Q: What does PBEsol give for zinc at the (11-24)[1-100] symmetric tilt grain boundary in hcp ruthenium (one impurity atom per 0.65 nm²) (remark: the same calculation in r2SCAN missed its lab check)?
A: The segregation energy at the preferred site with respect to the substitutional position in bulk Ru (negative = exothermic) is -0.75 eV.